{"compound": "the reaction CH2N* → CH2* + N* on Al/Ru-terminated RuAl(110)", "method": "RPBE//rev-vdW-DF2", "remark": "not checked against measurements", "reaction energy for separately adsorbed reactants and products [eV]": 0.01}
{"compound": "SiH3CH3(ads) → CH3(ads) + SiH3(ads) on Si-terminated TiSi2(111) (C54 phase) precovered with 8.8×10¹⁴ Si atoms/cm²", "system": "simulation cell of 1.36 nm² in the surface plane", "method": "r2SCAN+rVV10//rev-vdW-DF2", "remark": "not checked against measurements", "reaction energy for separately adsorbed reactants and products [eV]": -0.77}
{"compound": "the reaction HCOOH* → HCOO* + H* on Ir(111) precovered with 7.8 CO per nm²", "system": "1.03 nm² cell", "method": "RPBE//rev-vdW-DF2", "remark": "not checked against measurements", "reaction energy for separately adsorbed reactants and products [eV]": -0.30}
{"compound": "otherwise clean 2×1-reconstructed Ge(001) under an in-plane strain of −1.5%", "system": "reaction SiH3* → SiH2* + H* (decomposition of an adsorbed fragment; the group's H moves to a surface Ge atom that is two bonds from its site, and its Si atom bonds to a surface Ge atom that is two bonds from its site) at the two atoms of one dimer (Ge-SiH3 and Ge-H), 2.48 nm² slab cell", "method": "HSE06-D3(BJ)//r2SCAN+rVV10", "remark": "not checked against measurements", "energy of reaction to the product, lowest-energy site found [eV]": -0.23}
{"compound": "cyclo[C(O)CHCHCHCHCH]* → cyclo[CCHCHCHCHCH]* + O* on Rh(100)", "method": "optB88-vdW//rev-vdW-DF2", "remark": "not checked against measurements", "reaction energy for separately adsorbed reactants and products [eV]": 0.66}
{"compound": "reaction Cu(CF3C(O)CC(CF3)O)(hfac)* → Cu(hfac)* + CF3C(O)CC(CF3)O* on Al/Cu-terminated θ-CuAl2(101)", "system": "hfac: hexafluoroacetylacetonate", "method": "rev-vdW-DF2", "remark": "this method puts whole depositions too far uphill; the surface itself rearranges", "reaction energy for separately adsorbed reactants and products [eV]": -1.72}
{"compound": "the reaction CH3NC(CH2)N* → CH2CN* + CH3N* on Al-terminated NiAl(100)", "method": "optB88-vdW//rev-vdW-DF2", "remark": "not checked against measurements", "reaction energy for separately adsorbed reactants and products [eV]": 0.14}
{"compound": "stepped Si(001)-(2×1) (rebonded SB steps, otherwise clean)", "system": "reaction CH3* + H* → CH4(g) (recombinative desorption) at the two atoms of the upper terrace's last dimer (Si-CH3 and Si-H), 4.73 nm² slab cell", "method": "HSE06-D3(BJ)//r2SCAN+rVV10", "remark": "not checked against measurements; the steps were kept buckled, though a level form with spins is lower in some methods", "E_rxn, adsorbed final state, no desorption [eV]": 1.65}
{"compound": "surface reaction SiClI3(a) → SiI3(a) + Cl(a) on the Si termination of hexagonal MoSi2(10-11)", "method": "RPBE//rev-vdW-DF2", "remark": "not checked against measurements; the surface itself rearranges; an adsorbate has partly split", "reaction energy for separately adsorbed reactants and products [eV]": -0.62}
{"compound": "CuCl(110)", "system": "ligand transfer Cl* + Hdmae → dmae* + HCl (dmae = 2-dimethylaminoethoxide), which hands dmae to a top Cu atom (originally bonded to 3 Cl), lateral cell area of 1.60 nm²", "method": "RPBE//r2SCAN+rVV10", "remark": "not checked against measurements; the product has a lower form; the whole slab distorted, so it may not be the real surface", "energy change of reaction, separated reactants to products after desorption [eV]": 1.77, "product desorption energy [eV]": -0.14}
{"compound": "HCHO* dissociation to CH2* + O* on Br/Mo(110) with 6.2 Br atoms/nm²", "system": "simulation cell of 1.12 nm² in the surface plane", "method": "rev-vdW-DF2", "remark": "not checked against measurements", "reaction energy for separately adsorbed reactants and products [eV]": -1.79}
{"compound": "pristine Pt(111) surface", "system": "reaction ZnEt* → Zn* + Et* (further dissociation; following ZnEt2 → ZnEt* + Et*; the grafted Zn is bonded to three Pt of the surface), 1.07 nm² slab cell", "method": "RPBE//r2SCAN+rVV10", "remark": "not checked against measurements; its electronic state is in doubt", "ΔE_rxn [eV]": 0.35}
{"compound": "otherwise clean InP(110) surface", "system": "reaction C2H5* + H* → C2H6(g) (recombinative desorption) at two top atoms that face each other across a trough (In-C2H5 and P-H), 1.47 nm² slab cell", "method": "RPBE//r2SCAN+rVV10", "remark": "not checked against measurements", "reaction energy ΔE_r to the isolated products [eV]": -0.96, "E_rxn, adsorbed final state, no desorption [eV]": -0.79, "desorption energy of the gaseous product [eV]": -0.17}
{"compound": "reaction Hf(N(CH3)2)2CpN* + H* → Hf(N(CH3)2)CpN* + HN(CH3)2* on Hf/N-terminated HfN(100)", "method": "optB88-vdW//rev-vdW-DF2", "remark": "this method puts whole depositions too far uphill", "reaction energy for separately adsorbed reactants and products [eV]": 0.42}
{"compound": "β-Si3N4(0001) with NH2 at 6.0 × 10¹⁴ cm⁻² and NH at 6.0 × 10¹⁴ cm⁻²", "system": "reaction N-SiH(NMe2)2* + NH2 → N-SiH(NMe2)(NMeCH2)* + NH3 (hydrogen abstraction by a radical; following N-H* + SiH(NMe2)3 → N-SiH(NMe2)2* + HNMe2; the grafted Si is bonded to one NH of the surface), periodic cell with a 1.50 nm² cross section", "method": "rev-vdW-DF2//r2SCAN+rVV10", "remark": "not checked against measurements", "final-state energy with the by-product desorbed, referenced to the isolated reactants [eV]": -0.84, "pre-desorption reaction energy E_rxn (vs. separated reactants) [eV]": -1.03, "desorption energy of the gas-phase product [eV]": 0.18}
{"compound": "otherwise H-covered diamond(111)", "system": "reaction PH2* → PH* + H* (decomposition of an adsorbed fragment; the group's H moves to a surface C atom that is two bonds from its site) at two neighbouring top atoms (C-PH2 and bare C), 0.88 nm² cell", "method": "r2SCAN+rVV10", "remark": "not checked against measurements", "ΔE_r [eV]": -0.77}